According to DFT (LDA), the Ag-In compound Ag3In (space group P-3m1) (remark: without LO-TO splitting) has a highest Γ-point phonon frequency of 193 cm⁻¹.

At the DFT-PBE level, AlCNi3 (space group Pm-3m) (remark: without LO-TO splitting) shows a highest Γ-point phonon frequency of 633 cm⁻¹.

According to DFT (LDA), fluorite-type Al2Cu (remark: without LO-TO splitting) has a highest Γ-point phonon frequency of 294 cm⁻¹.

At the DFT-PBE level, CuAu-I GaAlAs2 (-2% (001) biaxial strain) (remark: without LO-TO splitting) shows a highest Γ-point phonon frequency of 370 cm⁻¹.